Simulation summary

DFT-HSE06 gives TiPtRhZn [I-4m2] (on the lattice of TiPtNiZn) a density of states within about 0.2 eV of the Fermi level of 0.326 states/eV per atom and a mean Fermi velocity of 7.150 10⁵ m/s.
DFT-r2SCAN predicts that tetragonal intermetallic Rh₂CoAl₃ [P4/mmm, no. 123] has a density of states within about 0.2 eV of the Fermi level of 0.231 states/eV per atom, a spin polarisation near the Fermi level of 41.90 % and a largest spin moment on one atom of 0.681 μB.